Computed values

MnGaGe [P4/nmm, No. 129] ((001) biaxial strain, ε = +2.4%) was studied in rSCAN, where its density of states within about 0.2 eV of the Fermi energy equals 0.531 states/eV per atom, its spin polarisation in the vicinity of the Fermi level equals -22.20 % and its largest on-site spin moment equals 3.124 Bohr magnetons. In experiments on unstrained MnGaGe (Cu2Sb type, P4/nmm), the ordered moment is 1.66 μB (for Mn, M(I) site).

SnSi₃C₂Ge₂ [Cm, No. 8] (under 3 GPa) was studied in PBEsol, where its density of states within about 0.2 eV of the Fermi energy equals 0.230 states/eV per atom.

Within r2SCAN, Ca₃ZnO [Pm3̄m, No. 221] is found to have a density of states within about 0.2 eV of the Fermi energy of 0.555 states/eV per atom and a second-order elastic constant C44 of 44.08 GPa.

Within LDA, HfVMo₂N₄ [P3m1, No. 156] ((0001) biaxial strain, ε = +1%) (remark: doubtful: the average over energy may be far from the value at the Fermi level itself, and can even change the other way) is found to have a density of states within about 0.2 eV of the Fermi energy of 0.469 states/eV per atom.

Within PBEsol, Sc₂OsNi [P4/mmm, No. 123] (remark: doubtful) is found to have a density of states within about 0.2 eV of the Fermi energy of 0.354 states/eV per atom.

W₄Nb₅ [P3̄m1, No. 164] was studied in optB88-vdW, where its density of states within about 0.2 eV of the Fermi energy equals 0.688 states/eV per atom.

Within LDA, SrMoFeP₂ [I4̄m2, No. 119] (remark: doubtful: it relaxed to a cell whose proportions differ from the given one's by over 8%) is found to have a density of states within about 0.2 eV of the Fermi energy of 0.802 states/eV per atom, a spin polarisation in the vicinity of the Fermi level of -25.84 % and a largest on-site spin moment of 1.403 Bohr magnetons.

Within SCAN, Zr₃MoRu₂Si₃ [Amm2, No. 38] (remark: doubtful: the average over energy may be far from the value at the Fermi level itself, and can even change the other way) is found to have a density of states within about 0.2 eV of the Fermi energy of 0.318 states/eV per atom.